Q: What does DFT-PBEsol give for VZrCSi (space group P4/mmm) (on the lattice of HfZrCSi)?
A: The mean density of states in a window of roughly ±0.2 eV centred on E<sub>F</sub> is 0.723 states/eV per atom, the Fermi velocity averaged over the Fermi surface is 2.838 10⁵ m/s, the maximum atom-resolved spin moment is 0.007 μB and the spin polarization P close to the Fermi level is 6.07 %.

Task: estimate the DFT-PBEsol result for Ni<sub>3</sub>C (trinickel carbide) (space group P6<sub>3</sub>22).
Answer: mean density of states in a window of roughly ±0.2 eV centred on E<sub>F</sub> 0.642 states/eV per atom

Q: What does DFT-PBE give for C15 TaV2 (space group Fd-3m) (+3% biaxial strain in the (001) plane)?
A: The mean density of states in a window of roughly ±0.2 eV centred on E<sub>F</sub> is 1.179 states/eV per atom.

Q: What does PBE+rVV10L give for CsCl-type TiRu (+1% biaxial strain in the (001) plane, other dimensions held)?
A: The mean density of states in a window of roughly ±0.2 eV centred on E<sub>F</sub> is 0.272 states/eV per atom, the Fermi velocity averaged over the Fermi surface is 6.240 10⁵ m/s, the orientationally averaged unscreened plasma frequency is 4.669 eV, the intraband plasma energy for polarisation parallel to the basal plane is 4.665 eV, the ω<sub>p</sub> ∥ c is 4.677 eV and the mean ρ<sub>0</sub> × λ over crystal directions is 15.67 10⁻¹⁶ Ω m².